Calculated properties

Q: What does r²SCAN ΔSCF on r²SCAN+rVV10 geometries give for a surface Hf atom (bonded to 4 O, and to O and C of the adsorbate; 0.7 Å below the adsorbate-free surface's top heavy atom) beside reacted AlMe2(OiPr) (split into C4H10AlO (on Hf and O) and CH3 (on Hf)) on clean (001) face of HfO2 in the monoclinic phase (surface coverage 0.95 nm⁻²) (remark: its lab check passed, but had no case like this; the surface is metastable, as it has a lower form; other products may be lower; less sure for a transition metal in a compound)?
A: The core-level Hf 4f7/2 binding-energy shift (relative to the substrate's own line) is 0.04 eV, the initial-state part of the Hf 4f7/2 shift (relative to the substrate's own line) is -0.05 eV and the final-state (screening) part of the Hf 4f7/2 shift (relative to the substrate's own line) is 0.09 eV.